With r²SCAN, we obtain for a neutral C interstitial in Y6CSe5 [C2/m] (36-atom simulation cell) a mean density of states in a window of roughly ±0.4 eV centred on EF of 0.363 states/eV per atom.
With HSE06, we obtain for a neutral Mg-on-Bi antisite in Mg6AuBi2 [P-62m] (27-atom cell, from the pure elements) (remark: doubtful: it includes the strain energy of another functional's geometry) a formation energy E_f of 1.75 eV.
Calculations on Hf3SnS8 [P2/m] with HSE06+D3(BJ) yield a computed largest energy gap near the Fermi level of 1.145 eV and a computed energy of the lowest unoccupied state relative to the highest occupied state of 1.145 eV.
Calculations on a Co-for-Al substitution (next to 1 N) in In6Al2N5P3 [P1] (site fraction 1/4) with PBEsol (remark: doubtful: it relaxed to a cell whose proportions differ from the given one's by over 8%) yield a mean density of states in a window of roughly ±0.4 eV centred on EF of 0.137 states/eV per atom.
Calculations on a Mo-for-Mn substitution in LaMn2GeSi [I4mm] (site fraction 1/10) with HSE06 yield a mean density of states in a window of roughly ±0.4 eV centred on EF of 0.332 states/eV per atom, a spin polarization near the Fermi level of -16.16 %, a total magnetization of the cell of 37.91 μB and a largest local spin magnetic moment μ_spin of 4.279 μB.
With PBEsol+D3(BJ), we obtain for InAu2Sb [R-3m] (remark: doubtful: it includes the strain energy of another functional's geometry) a formation energy from the elements of -0.03 eV atom⁻¹.
With r²SCAN, we obtain for a (10-10) slab of GdCuIn [P-62m] (12.8 Å slab) a surface formation energy of 1.33 J m-2.
With HISS, we obtain for a (101)-cut slab of RbIF (ca. 8 Å thick, in the ordered crystal's own setting, outermost Rb sites occupied by K) an E_vac − E_CBM of 2.44 eV.